Simulation summary

AlClPo [Pnnm] by r2SCAN shifted to the HSE06 gap + spin-orbit coupling → theoretical onset above band gap 0.02 eV, onset of direct absorption at 10 per μm 3.04 eV, direct absorption at 589 nm 0.00 per μm, efficiency of an ideal solar cell 0.5 μm thick by direct absorption 12.8 %
Br6CeNa2 [P-31c] by r2SCAN+rVV10 shifted to the HSE06 gap → theoretical onset above band gap 0.19 eV, onset of direct absorption at 10 per μm 2.92 eV, direct absorption at 589 nm 0.00 per μm, efficiency of an ideal solar cell 0.5 μm thick by direct absorption 6.3 %
Cu2WSe4 [P-42m] by r2SCAN+rVV10 shifted to the HSE06 gap → theoretical onset above band gap 0.60 eV, onset of direct absorption at 10 per μm 2.71 eV, direct absorption at 589 nm 0.00 per μm, efficiency of an ideal solar cell 0.5 μm thick by direct absorption 12.4 %
BiO5Ru [P1] by r2SCAN+rVV10 shifted to the HSE06 gap → theoretical onset above band gap 0.15 eV, onset of direct absorption at 10 per μm 1.28 eV, efficiency of an ideal solar cell 0.5 μm thick by direct absorption 27.9 %
Li3MnS6Ti2 [C2/m] by r2SCAN shifted to the HSE06 gap → theoretical onset above band gap 0.26 eV, onset of direct absorption at 10 per μm 1.59 eV, direct absorption at 589 nm 14 per μm, efficiency of an ideal solar cell 0.5 μm thick by direct absorption 27.4 %
LiYPaS4 [Imma] by r2SCAN+rVV10 shifted to the HSE06 gap → theoretical onset above band gap 0.04 eV, onset of direct absorption at 10 per μm 4.40 eV, direct absorption at 589 nm 4.9 per μm, efficiency of an ideal solar cell 0.5 μm thick by direct absorption 26.9 %
Ca2In2O5 [Pnma] by r2SCAN shifted to the HSE06 gap → theoretical onset above band gap 0.78 eV, onset of direct absorption at 10 per μm 4.07 eV, direct absorption at 589 nm 0.00 per μm, efficiency of an ideal solar cell 0.5 μm thick by direct absorption 1.2 %
Bi4Hf3Pt4 [I-42m] by r2SCAN shifted to the HSE06 gap + spin-orbit coupling → theoretical onset above band gap 0.23 eV, onset of direct absorption at 10 per μm 1.36 eV, direct absorption at 589 nm 38 per μm, efficiency of an ideal solar cell 0.5 μm thick by direct absorption 11.9 %
Ag2CdS2Se2Sn [Fmm2] by r2SCAN+rVV10 shifted to the HSE06 gap → theoretical onset above band gap 0.07 eV, onset of direct absorption at 10 per μm 2.21 eV, direct absorption at 589 nm 8.8 per μm, efficiency of an ideal solar cell 0.5 μm thick by direct absorption 27.9 %
Cl2F6K3W [P-3m1] by r2SCAN+U shifted to the HSE06 gap → theoretical onset above band gap 1.13 eV, onset of direct absorption at 10 per μm 5.95 eV, direct absorption at 589 nm 0.00 per μm, efficiency of an ideal solar cell 0.5 μm thick by direct absorption 1.1 %
CsPuSnTe3 [P21/m] by r2SCAN+rVV10 shifted to the HSE06 gap → theoretical onset above band gap 0.27 eV, onset of direct absorption at 10 per μm 2.24 eV, direct absorption at 589 nm 9.2 per μm, efficiency of an ideal solar cell 0.5 μm thick by direct absorption 26.9 %
Ba3O4P2Se4 [P-1] by r2SCAN shifted to the HSE06 gap → theoretical onset above band gap 0.31 eV, onset of direct absorption at 10 per μm 3.45 eV, direct absorption at 589 nm 0.00 per μm, efficiency of an ideal solar cell 0.5 μm thick by direct absorption 8.6 %